DFT results

compound  system  functional  result
4H-silicon carbide  C–C defect pair (C_i–C_i), 4H polytype, charge +1, spin 1/2, about Cs symmetry, nucleus: Si with 4 C at 1.81 to 1.86 Å, 2.68 Å from the atom with the most spin  DD-PBE0 on HSE06 geometries  Voronoi spin population of the atom 0.075 electrons
silicon  Ru interstitial, charge 0, spin 1, about Td symmetry, nucleus: Si with 4 Si at 2.33 to 2.35 Å, 4.79 Å from the atom with the most spin, mean of 4 alike  HSE  Voronoi spin population of the atom 0.001 electrons; s-orbital spin population in the atom's PAW sphere -0.001 electrons; spin-up minus spin-down p occupation in the atom's PAW sphere -0.003 electrons; d contribution to the site's PAW-sphere spin magnetisation 0.002 electrons
monoclinic hafnium oxide  Ta interstitial, charge 0, spin 1/2, about C1 symmetry, nucleus: Hf with 7 O at 2.03 to 2.26 Å, 5.19 Å from the atom with the most spin  PBEsol on HSE06 geometries  Voronoi spin population of the atom 0.008 electrons
low quartz (silica)  F interstitial, charge 0, spin 1/2, about C1 symmetry, nucleus: Si with 4 O at 1.59 to 1.62 Å, 3.63 Å from the atom with the most spin  HSE  Voronoi spin population of the atom 0.006 electrons; s-orbital spin population in the atom's PAW sphere 0.001 electrons; spin-up minus spin-down p occupation in the atom's PAW sphere 0.002 electrons; d contribution to the site's PAW-sphere spin magnetisation 0.002 electrons